formula  system  theory  result
gas-phase reaction ZrCl₄ + CH₃SH → Zr(CH₃S)Cl₃ + HCl  -  ωB97X-D3(BJ)  activation entropy at 298 K and 1 bar (from separated reactants, singlet path) -141.3 J/(mol K); zero-point contribution to the activation enthalpy (from separated reactants, singlet path) -3.7 kJ/mol
gas-phase abstraction Ni(EtCp)2 + F → Ni(cyclo[C(CHCH3)CHCHCHCH])(EtCp) + HF  -  ωB97X-D3(BJ)  activation entropy at 298 K and 1 bar (from separated reactants, doublet path) -155.1 J/(mol K); zero-point contribution to the activation enthalpy (from separated reactants, doublet path) -4.6 kJ/mol
the gas-phase addition MoOCl3 + Si2H6 → Mo(SiH3O)(SiH3)Cl3  -  ωB97X-D3(BJ) (ωB97X-V for some structures)  activation entropy at 298 K and 1 bar (from separated reactants, doublet path) -188.2 J/(mol K); zero-point contribution to the activation enthalpy (from separated reactants, doublet path) 7.8 kJ/mol
bimolecular gas-phase exchange ZrH₂Cl₂ + SiH₄ → ZrH₃Cl + SiH₃Cl  -  ωB97X-D3(BJ)  activation entropy at 298 K and 1 bar (from separated reactants, singlet path) -150.5 J/(mol K); zero-point contribution to the activation enthalpy (from separated reactants, singlet path) 10.5 kJ/mol
silylation channel of the gas-phase WO₂Cl₂ + Si₂Cl₆ reaction leading to WO₂(SiCl₃)Cl + SiCl₄  -  ωB97X-D3(BJ)  activation entropy at 298 K and 1 bar (from separated reactants, singlet path) -199.1 J/(mol K); zero-point contribution to the activation enthalpy (from separated reactants, singlet path) 2.4 kJ/mol
gas-phase reaction WO₂(NH₂)Cl + NH₃ → WO₂(NH₂)₂ + HCl  -  ωB97X-D3(BJ)  activation entropy at 298 K and 1 bar (from separated reactants, singlet path) -148.5 J/(mol K); zero-point contribution to the activation enthalpy (from separated reactants, singlet path) -5.6 kJ/mol
bimolecular gas-phase exchange AlH(CH₃)₂ + SiCl(CH₃)₃ → AlH(CH₃)Cl + Si(CH₃)₄  -  ωB97X-D3(BJ)  activation entropy at 298 K and 1 bar (from separated reactants, singlet path) -188.6 J/(mol K); zero-point contribution to the activation enthalpy (from separated reactants, singlet path) 9.4 kJ/mol
the gas-phase ligand exchange CrO2Cl2 + SiH2Cl2 → CrH(O)2Cl + SiHCl3  -  ωB97X-D3(BJ)  activation entropy at 298 K and 1 bar (from separated reactants, singlet path) -171.4 J/(mol K); zero-point contribution to the activation enthalpy (from separated reactants, singlet path) 2.8 kJ/mol
the gas-phase ligand exchange SnHCl3 + BH3 → SnH2Cl2 + BH2Cl  -  ωB97X-D3(BJ)  activation entropy at 298 K and 1 bar (from separated reactants, singlet path) -146.1 J/(mol K); zero-point contribution to the activation enthalpy (from separated reactants, singlet path) 12.7 kJ/mol
gas-phase oxidative addition of PH₃ to RhH(CO)₃ to form RhH₂(PH₂)(CO)₃  -  ωB97X-D3(BJ)  activation entropy at 298 K and 1 bar (from separated reactants, singlet path) -148.2 J/(mol K); zero-point contribution to the activation enthalpy (from separated reactants, singlet path) 4.7 kJ/mol
gas-phase oxidative addition of H₂O to CuI to form CuH(OH)I  -  ωB97X-D3(BJ)  activation entropy at 298 K and 1 bar (from separated reactants, triplet path) -107.9 J/(mol K); zero-point contribution to the activation enthalpy (from separated reactants, triplet path) -13.2 kJ/mol
the gas-phase insertion Si(CH3)4 + GeH2 → CH3GeH2Si(CH3)2CH3  -  ωB97X-D3(BJ)  activation entropy at 298 K and 1 bar (from separated reactants, singlet path) -156.4 J/(mol K); zero-point contribution to the activation enthalpy (from separated reactants, singlet path) 12.7 kJ/mol
formation of Nb((CH₃)₃CNH)(N(CH₃)₂)3(CH₃O) from Nb((CH₃)₃CN)(N(CH₃)₂)3 and CH₃OH in the gas phase  -  ωB97X-D3(BJ)  activation entropy at 298 K and 1 bar (from separated reactants, singlet path) -170.9 J/(mol K); zero-point contribution to the activation enthalpy (from separated reactants, singlet path) -6.1 kJ/mol
gas-phase ligand exchange B(CH3)3 + Si(CH3)3(N(CH3)2) → B(CH3)2(N(CH3)2) + Si(CH3)4  -  ωB97X-D3(BJ)  activation entropy at 298 K and 1 bar (from separated reactants, singlet path) -231.3 J/(mol K); zero-point contribution to the activation enthalpy (from separated reactants, singlet path) 17.3 kJ/mol
gas-phase oxidative addition TaHCp2 + NH3 → TaH2(NH2)Cp2  -  ωB97X-D3(BJ)  activation entropy at 298 K and 1 bar (from separated reactants, triplet path) -139.2 J/(mol K); zero-point contribution to the activation enthalpy (from separated reactants, triplet path) -6.3 kJ/mol
gas-phase protolysis Ta((CH3)3CN)(N(CH3)2)3 + CH3CH(CH3)OH → Ta(CH3CH(CH3)O)((CH3)3CN)(N(CH3)2)2 + HN(CH3)2  -  ωB97X-D3(BJ)  activation entropy at 298 K and 1 bar (from separated reactants, singlet path) -197.3 J/(mol K); zero-point contribution to the activation enthalpy (from separated reactants, singlet path) -3.0 kJ/mol
the gas-phase ligand exchange Ta((CH3)3CN)(N(CH3)2)3 + SiH(CH3)3 → TaH((CH3)3CN)(N(CH3)2)2 + Si(CH3)3(N(CH3)2)  -  ωB97X-D3(BJ)  activation entropy at 298 K and 1 bar (from separated reactants, singlet path) -214.7 J/(mol K); zero-point contribution to the activation enthalpy (from separated reactants, singlet path) 10.5 kJ/mol
bimolecular gas-phase exchange GeCl₄ + BBr₃ → GeBrCl₃ + BBr₂Cl  -  ωB97X-D3(BJ)  activation entropy at 298 K and 1 bar (from separated reactants, singlet path) -169.2 J/(mol K); zero-point contribution to the activation enthalpy (from separated reactants, singlet path) 1.5 kJ/mol
bimolecular gas-phase exchange SnCl₂ + SiH₂I₂ → SnClI + SiH₂ClI  -  ωB97X-D3(BJ)  activation entropy at 298 K and 1 bar (from separated reactants, singlet path) -178.4 J/(mol K); zero-point contribution to the activation enthalpy (from separated reactants, singlet path) 3.2 kJ/mol
gas-phase abstraction Mo(PhEt)2 + CH3 → Mo(cyclo[C(CH2CH2)CHCHCHCHCH])(PhEt) + CH4  PhEt: ethylbenzene  ωB97X-D3(BJ)  activation entropy at 298 K and 1 bar (from separated reactants, doublet path) -118.0 J/(mol K); zero-point contribution to the activation enthalpy (from separated reactants, doublet path) -4.0 kJ/mol
the gas-phase abstraction Rh(EtCp)(cod) + CH3 → Rh(cyclo[CH2CH2CHCHCH2CHCHCH])(EtCp) + CH4  cod: 1,5-cyclooctadiene  ωB97X-D3(BJ)  activation entropy at 298 K and 1 bar (from separated reactants, doublet path) -135.4 J/(mol K); zero-point contribution to the activation enthalpy (from separated reactants, doublet path) -3.5 kJ/mol
the gas-phase oxidative addition Pt(CH3)2(CO) + CH3CH2I → Pt(C2H5)(CH3)2I(CO)  -  ωB97X-D3(BJ)  activation entropy at 298 K and 1 bar (from separated reactants, singlet path) -183.8 J/(mol K); zero-point contribution to the activation enthalpy (from separated reactants, singlet path) 2.0 kJ/mol
gas-phase reaction MoCp2 + Si(OH)(OSiH3)3 → MoH(OSi(OSiH3)3)Cp2  second reactant: a molecular model of a lone silanol; surface modeled: silica  ωB97X-D3(BJ)  activation entropy at 298 K and 1 bar (from separated reactants, singlet path) -231.6 J/(mol K); zero-point contribution to the activation enthalpy (from separated reactants, singlet path) 0.9 kJ/mol
the gas-phase protolysis SiH3N(CH3)2 + PH3 → PH2SiH3 + HN(CH3)2  -  ωB97X-D3(BJ)  activation entropy at 298 K and 1 bar (from separated reactants, singlet path) -151.5 J/(mol K); zero-point contribution to the activation enthalpy (from separated reactants, singlet path) 6.0 kJ/mol